Calculated properties

Calculations on Cs2MnFeC6N6 (space group I4/mmm, tetragonal) with GGA-PBEsol yield a cell parameter a of 7.012 Å and a cell parameter along the c axis of 9.916 Å.